Calculated properties

Within rev-vdW-DF2, WO2Cl2 on the Si-terminated tetragonal WSi2(112) surface at an initial I coverage of 5.6 atoms/nm² (periodic surface cell of 1.24 square nanometres) (remark: the surface itself rearranges; the layer rearranges into a lower form than its reference; an adsorbed state may be short-lived; may include a further rebuilding of the surface) is found to have a d_min(W–Si), adsorbate W to surface Si of 2.54 Å, a shortest tungsten-tungsten bond from adsorbate to surface of 3.04 Å, a d_min(Cl–Si), adsorbate Cl to surface Si of 2.20 Å, a d_min(O–Si), adsorbate O to surface Si of 1.76 Å, a d_min(O–W), adsorbate O to surface W of 2.10 Å and a longest W-Cl bond length in the adsorbate of 2.58 Å.